A Ni interstitial in monoclinic HfO2 (#14) (charge -1, spin 1/2, about C1 symmetry, nucleus: Hf with 7 O at 2.10 to 2.26 Å and 1 Ni at 2.71 Å, 2.71 Å from the atom with the most spin) was studied in HSE (remark: hardly checked against measurements for such a metal; this charge is never the stable one; the orbital term is left out, and may be large; the isotropic part lacks core polarization), where its ¹⁷⁷Hf principal hyperfine coupling constant (smallest in magnitude) equals -9.13 MHz, its ¹⁷⁷Hf principal hyperfine coupling constant (middle by magnitude) equals -10.1 MHz and its principal component of A(¹⁷⁷Hf) with the largest absolute value equals -10.6 MHz.